Computed values

La2CoPtGe4(110) (space group Amm2, orthorhombic), slab thickness = 6.1 Å; hybrid DFT (HSE06) (remark: doubtful: it includes the strain energy of another functional's geometry); surface formation energy 1.20 J m⁻²
AgPb2ClBr4(100) (space group C2/m, monoclinic), slab thickness = 11.9 Å; DFT (r2SCAN); surface formation energy 0.31 J m⁻²
ZnGaSnSb3 (space group Imm2), (100) surface, 8.8 Å film; DFT-PBEsol; surface formation energy 0.53 J m⁻²
SrIrCoSi2(100) (space group I-4m2, tetragonal), slab thickness = 6.0 Å; SevenNet-0 (machine-learned potential); surface formation energy 1.12 J m⁻²
Ga4BP4Sb(11-20) (space group R3m, rhombohedral), slab thickness = 3.8 Å; r²SCAN+D4; surface formation energy 0.52 J m⁻²
SrNiCu2(11-20) (space group R3m, rhombohedral), slab thickness = 6.2 Å; AM05; surface formation energy 1.46 J m⁻²
Nb3Ga2C(001) (space group P4132, cubic), slab thickness = 7.0 Å; WC (remark: doubtful: it includes the strain energy of another functional's geometry); surface formation energy 2.66 J m⁻²
AgIn2AsSe2(100) (space group I-4m2, tetragonal), slab thickness = 6.4 Å; PET-OMAD-S (machine-learned potential); surface formation energy 0.47 J m⁻²
Sn2BiSbTe5(010) (space group Cm, monoclinic), slab thickness = 9.3 Å; DFT-PBEsol; surface formation energy 0.28 J m⁻²
Ag4Zn (space group C2/m), (110) surface, 10.2 Å film; BLYP (remark: doubtful: it includes the strain energy of another functional's geometry); surface formation energy 0.45 J m⁻²
Pd4Cu5(110) (space group I4/mmm, tetragonal), slab thickness = 22.6 Å; hybrid DFT (HSE06) (remark: doubtful: it includes the strain energy of another functional's geometry); surface formation energy 1.37 J m⁻²
RbLi2YCl6(11-20) (space group R-3, rhombohedral), slab thickness = 9.7 Å; rev-vdW-DF2 (remark: doubtful: it includes the strain energy of another functional's geometry); surface formation energy 0.32 J m⁻²